Calculated properties

Compound  Symmetry  Case  Functional  Work function Φ [eV]
MnTa4S8  P63/mmc  (0001) surface, ending in Mn over 4 S  r2SCAN  3.17
SrRu2P2  I4/mmm  (101) surface, ending in P over Ru  r2SCAN  4.43
tetragonal Nb-Rh-Cu compound NbRh2Cu (100) surface  P4/mmm  RhCu termination above NbRh  r2SCAN  4.45
orthorhombic Fe-Ni compound Fe3Ni2 (001) surface  Immm  Fe termination above Ni, Fe and Ni  r2SCAN  3.90
tetragonal titanium platinum bismuth antimonide (Ti3Pt4Bi2Sb2)  I-42m  (001) slab, a half-occupied layer of TiBi2 termination above 2 Pt  r2SCAN  4.17
Sr2Sb  I4/mmm  (103) surface, ending in half a plane of Sr over Sr and Sb  r2SCAN+rVV10  2.41
monoclinic Y2Cr2Si2C (100) surface  C2/m  a half-occupied layer of Y termination above C  r2SCAN  3.01
δ-NiIn (111) surface  Pm-3m  Ni termination above In  r2SCAN  4.49
tetragonal calcium nickel arsenide (CaNi2As2)  I4/mmm  (101) slab, a half-occupied layer of Ca termination above Ni  r2SCAN  3.19
rhombohedral NiS (10-11) surface  -  2 S termination above 2 Ni  r2SCAN  5.62
monoclinic copper scandium oxide (Cu2ScO4)  C2/c  (110) slab, a half-occupied layer of Cu termination above ScO  r2SCAN  5.82
hexagonal Ti-Ir-Pt-In compound Ti3IrPtIn3 (11-20) surface  P-6  a half-occupied layer of In termination above In  r2SCAN  4.11